Computed values

(110) surface of tungsten carrying 3.5 Cl per nm² on the terrace, etch step *WO2Cl + *Cl → WO2Cl2(g) (the W is an adatom, and takes Cl from the terrace), 1.13 nm^2 surface supercell | r2SCAN+rVV10 | r(W-Cl) at the TS, bond formed 3.07 angstrom | W–Cl separation at the saddle point (shortest of 3 bonds broken in the reaction) 2.42 angstrom | W–Cl separation at the saddle point (longest of 3 bonds broken in the reaction) 3.43 angstrom | lower bound on the imaginary frequency of the transition state 91 cm^-1